First-principles data

| compound | space group | case | method | remark | net spin magnetic moment per cell [μ_B] | maximum site-projected spin moment [μ_B] |
|---|---|---|---|---|---|---|
| Rb3KZn2Ge2 | Pm | neutral H interstitial, 32-atom cell | AM05 | doubtful | 0.248 | 0.010 |
| wolframite-type gallium tantalate | - | Hg$_{Ga}$, 1/4 substitution | DFT-r2SCAN | - | 1 | 0.233 |